First-principles data

- Tb3B2N4 (space group Immm): r²SCAN (remark: 4f moments left out) magnetization M 0.00 μ_B/atom
- ordered Hg₀.₂Cd₀.₈Se₀.₈S₀.₂ (space group Imm2): r2SCAN+rVV10 magnetization M 0.00 μ_B/atom
- LuAlO₃ (LuAP) (space group P6₃cm): r²SCAN magnetization M 0.00 μ_B/atom
- La₃Rh₄Si₄ (space group Immm): r²SCAN magnetization M 0.00 μ_B/atom
- Hg₈Zn₇NiO₁₆ (space group R3̄m): r2SCANh (remark: the magnetic order is undecided) magnetization M 0.00 μ_B/atom
- La₂₇Pt₁₇Sn (space group P1): r²SCAN magnetization M 0.00 μ_B/atom
- Rh₃Si₄ (space group Pnma): r²SCAN magnetization M 0.00 μ_B/atom
- HfW₁₅B₁₆ (space group C2): r²SCAN magnetization M 0.00 μ_B/atom
- Cu16Fe8CrSi7Se32 (space group C2): r²SCAN (remark: the magnetic order is undecided) magnetization M 0.00 μ_B/atom
- Hf₅Ge₃ (space group I4/mcm): r²SCAN magnetization M 0.00 μ_B/atom
- Ti4CuN2 (space group R-3m): r²SCAN (remark: the magnetic order is undecided) magnetization M 0.05 μ_B/atom
- Ti7MoN8 (space group Fm-3m): r²SCAN magnetization M 0.00 μ_B/atom
- LiLaO₂ (space group P2₁/c): r²SCAN magnetization M 0.00 μ_B/atom
- famatinite In₀.₂₅Ga₀.₇₅As: r²SCAN magnetization M 0.00 μ_B/atom
- ordered VTe₀.₀₆₂₅Se₀.₉₃₇₅ (space group Fmm2): r²SCAN magnetization M 0.00 μ_B/atom
- ordered Cu₂ZnSn₀.₈₇₅Si₀.₁₂₅S₄ (space group Cm): r2SCANh magnetization M 0.00 μ_B/atom
- Zn₂₆GaS₂₇ (space group F4̄3m): PBEsol magnetization M 0.00 μ_B/atom
- HfNi₃ (space group R3̄m): r2SCAN+rVV10 magnetization M 0.00 μ_B/atom
- Zr₃Ti₂Ga₃ (space group P6₃/mcm): r²SCAN (remark: the magnetic order is undecided) magnetization M 0.22 μ_B/atom
- MgZnO2 (space group Pna21): r2SCAN+rVV10 magnetization M 0.00 μ_B/atom
- K₂P₃ (space group Fddd): r²SCAN magnetization M 0.00 μ_B/atom
- BaGa(BO3)F2 (space group P63/m): r²SCAN magnetization M 0.00 μ_B/atom
- Ca2CdP2 (space group Cmc21): HSE06+D3 magnetization M 0.00 μ_B/atom
- La₂Ru₃Ge₅ (space group Ibam): r²SCAN magnetization M 0.00 μ_B/atom
- MnSb₃ (space group Im3̄): r²SCAN magnetization M 0.00 μ_B/atom
- V₂RuN (space group P6₃/mmc): r²SCAN magnetization M 0.00 μ_B/atom
- PrAgAsP (space group P2₁/m): r2SCAN+rVV10 (remark: 4f moments left out) magnetization M 0.00 μ_B/atom
- LaPdAs (space group P6₃/mmc): PBEsol magnetization M 0.00 μ_B/atom
- SrV₃O₇ (space group Pmmn): r2SCAN+U magnetization M 0.00 μ_B/atom
- Sr₂Pb(AsO₄)₂ (space group R3̄m): r²SCAN magnetization M 0.00 μ_B/atom
- RbHf2Br9 (space group P2/c): r2SCAN+rVV10 magnetization M 0.00 μ_B/atom
- YCu₂Ge₂ (space group I4/mmm): r²SCAN magnetization M 0.00 μ_B/atom